{"formula": "Pt2AuMg3", "sg": "P4/mmm", "case": "external pressure of 3 GPa", "xc": "DFT (PBEsol)", "lowest ω_opt(Γ) (< 0 if imaginary) [cm-1]": 66.18}
{"formula": "ZnAl2SnN4", "sg": "I-42m", "xc": "PET-MAD-S 1.6 (machine-learned potential)", "lowest ω_opt(Γ) (< 0 if imaginary) [cm-1]": 176.8}
{"formula": "HgZnSSe", "sg": "R3m", "case": "(0001) plane strained biaxially by -1.5%", "xc": "optPBE-vdW", "lowest ω_opt(Γ) (< 0 if imaginary) [cm-1]": 16.02}
{"formula": "β-HgS", "sg": "F-43m", "case": "+1% biaxial strain in the (001) plane", "xc": "WC", "remark": "doubtful: the pseudopotential, basis or grid may have caused an error", "lowest ω_opt(Γ) (< 0 if imaginary) [cm-1]": 202.3}
{"formula": "Ti4Ta4CrMo", "sg": "P-1", "xc": "r2SCAN meta-GGA", "lowest ω_opt(Γ) (< 0 if imaginary) [cm-1]": 89.22}
{"formula": "Na2Pd3O4", "sg": "Immm", "case": "[001] axis strained uniaxially by -2%", "xc": "r2SCAN meta-GGA", "lowest ω_opt(Γ) (< 0 if imaginary) [cm-1]": 79.57}
{"formula": "BaSrCu3O5", "sg": "Amm2", "case": "(001) plane strained biaxially by -3%", "xc": "MACE-MPA-0 (machine-learned potential)", "lowest ω_opt(Γ) (< 0 if imaginary) [cm-1]": 37.52}
{"formula": "AlNbO4", "sg": "F-43m", "xc": "r2SCAN meta-GGA", "lowest ω_opt(Γ) (< 0 if imaginary) [cm-1]": 43.25, "average ε_∞": 2.224, "zero-frequency electronic refractive index (directional average)": 1.491, "birefringence Δn (n_e − n_o)": 0.000}
{"formula": "delta-Sb2Te", "xc": "rVV10", "lowest ω_opt(Γ) (< 0 if imaginary) [cm-1]": 25.68}
{"formula": "Al3BN2P2", "sg": "P-4m2", "case": "+2.4% biaxial strain parallel to (001), zero out-of-plane strain", "xc": "HSE06 hybrid DFT", "lowest ω_opt(Γ) (< 0 if imaginary) [cm-1]": 186.2}
{"formula": "Rh5Zn", "sg": "Cmmm", "xc": "DFT (PBEsol)", "lowest ω_opt(Γ) (< 0 if imaginary) [cm-1]": 136.0}
{"formula": "CsRhF6", "sg": "R-3", "xc": "SevenNet-0 (machine-learned potential)", "lowest ω_opt(Γ) (< 0 if imaginary) [cm-1]": 62.43}
{"formula": "TiNbAu", "sg": "P4/nmm", "case": "at 4 GPa", "xc": "SevenNet-l3i5 (machine-learned potential)", "lowest ω_opt(Γ) (< 0 if imaginary) [cm-1]": 68.25}
{"formula": "TlSbF4", "sg": "C2", "case": "lattice fixed to that of TlAsF4", "xc": "DFT (PBEsol)", "lowest ω_opt(Γ) (< 0 if imaginary) [cm-1]": 47.59, "average ε_∞": 3.053, "zero-frequency electronic refractive index (directional average)": 1.747}
{"formula": "Pb3Sn2SeTe4", "sg": "I4mm", "xc": "PET-OMat-S (machine-learned potential)", "lowest ω_opt(Γ) (< 0 if imaginary) [cm-1]": -35.58}
{"formula": "ZrCuAl", "sg": "P63/mmc", "xc": "DFT (PBEsol)", "lowest ω_opt(Γ) (< 0 if imaginary) [cm-1]": -103.1}
{"formula": "InAlP2", "sg": "P-4m2", "case": "external pressure of 1.5 GPa", "xc": "DFT (PBEsol)", "lowest ω_opt(Γ) (< 0 if imaginary) [cm-1]": 57.79}
{"formula": "FePdCu2", "sg": "P4mm", "case": "[100] axis strained uniaxially by -1%", "xc": "MACE-MPA-0 (machine-learned potential)", "lowest ω_opt(Γ) (< 0 if imaginary) [cm-1]": 106.0}
{"formula": "BaTiAs2", "sg": "P63/mmc", "case": "+3.6% biaxial strain in the (0001) plane, other dimensions held", "xc": "HISS", "lowest ω_opt(Γ) (< 0 if imaginary) [cm-1]": 60.45}
{"formula": "Ca5OSe4", "sg": "I-4m2", "case": "lattice fixed to that of Cd5OSe4", "xc": "r2SCAN meta-GGA", "lowest ω_opt(Γ) (< 0 if imaginary) [cm-1]": -39.34}
{"formula": "GeCu2O4", "sg": "C2/c", "case": "[100] axis strained uniaxially by -1.2%", "xc": "r2SCAN meta-GGA", "lowest ω_opt(Γ) (< 0 if imaginary) [cm-1]": 106.9}
{"formula": "Sc2CoIn", "sg": "P4/mmm", "xc": "HISS", "lowest ω_opt(Γ) (< 0 if imaginary) [cm-1]": 127.2}
{"formula": "MgBeAsH", "sg": "P3m1", "case": "on the lattice of MgBePH", "xc": "HSE06 hybrid DFT", "lowest ω_opt(Γ) (< 0 if imaginary) [cm-1]": 161.4}
{"formula": "MgTi3C", "sg": "Pm-3m", "xc": "DFT-LDA", "lowest ω_opt(Γ) (< 0 if imaginary) [cm-1]": 214.4}